Calculated properties

tetragonal Sr2PbSnF8 (P4mm) was studied in PET-MAD-S 1.6+D3(BJ) (machine-learned potential), where its average volume per atom equals 15.8 Å^3/atom.
Within PBE, orthorhombic HfSi2O6 (C222) is found to have an average volume per atom of 17.1 Å^3/atom.
rhombohedral SrCaO2 (R-3m) was studied in rigid-ion Morse (force field), where its incompressibility equals 95 GPa.
Within PBEsol, SnPb2C3 (Imm2) is found to have an E_form of 1.22 eV/atom.